Crystal	Space group	Case	Theory	Remark	Result
TaZn4Zr5	P4/mmm, #123	-	BEEF-vdW	-	calculated energy gap 0.0 eV
Cu3AsS4	P-43m	Ag substituting for As, 1 in 4	PET-MAD-S 1.6 (machine-learned potential)	-	ΔE_sub 0.7 eV
h-Al2Ti	-	Ti-site Ag, 5.56% Ag substitution	r²SCAN	-	cell length a 3.926 Å; cell length b 12.07 Å; c 3.992 Å; ⟨d_NN⟩ (dopant site, 12-fold coordination) 2.839 Å; ΔV/V (per-atom volumes) 0.259 %
Al2Au2U	Cmme, #67	(1 1 0) surface, 8.5 Å thick film	SevenNet-0 (machine-learned potential)	not the ground state; doubtful	surface energy σ 0.9 J m⁻²
RbLiCl2	P4/nmm	Br substituting for Cl (4-fold site), 3.12% Br	HSE06	-	calculated maximum gap around the Fermi energy 5.878 eV; calculated energy separation between the highest filled and lowest empty states 5.878 eV
CrMn2Si	Fm-3m, #225	Mn-site Ti, site fraction 1/16	PBEsol	-	ΔE_sub 0.6 eV
GeNi2O4	Fd-3m, #227	O-site P, site fraction 1/32	r²SCAN	-	cell length a 8.282 Å; mean distance between the dopant and the closest atom 2.137 Å; ΔV/V (per-atom volumes) 2.191 %
ordered Sn0.125Si0.875C	C2, #5	neutral Si vacancy (site 4 of 4), supercell of 48 atoms	HSE06	-	calculated maximum gap around the Fermi energy 0.626 eV; calculated energy separation between the highest filled and lowest empty states 0.430 eV; M_tot per cell 2 μ_B; largest local spin magnetic moment μ_spin 0.459 μ_B
Ba2GaPdRh	P4/nmm, #129	neutral Pd on the Ga site, supercell of 30 atoms	HSEsol	-	average DOS within approximately ±0.4 eV of the Fermi level 0.400 states/eV per atom
Hf2Ti2SnS10	-	Te substituting for S (next to 1 Sn and 2 Ti) in a sheet, 1 in 30	r²SCAN	-	cell length a 3.586 Å; cell length b 31.20 Å; thickness d from the bottommost to the topmost atom 3.554 Å; ⟨d_NN⟩ (dopant site, 3-fold coordination) 2.848 Å; change in the in-plane area per atom 0.722 %
FeGaMn	I4mm, #107	-	PBEsol	-	average DOS within approximately ±0.4 eV of the Fermi level 0.869 states/eV per atom; spin polarization near the Fermi level 11.55 %; largest local spin magnetic moment μ_spin 0.767 μ_B
Ca2Pd6Si	R-3m, #166	-	HSE06	-	calculated energy gap 0.0 eV